DFT results

Within r2SCAN+rVV10, a single Ir adatom at an A-type step on Ir(111) with Bi in every other edge site (remark: the adatom is metastable, as it's lower once it enters or rearranges the surface; the added element's arrangement is assumed) is found to have a first-neighbor distance to Ir at the foot of the step of 2.48 Å, a Bader partial charge at the base of the step of -0.18 e and an absolute value of the Hirshfeld magnetic moment at the step's foot of 0.00 μ_B.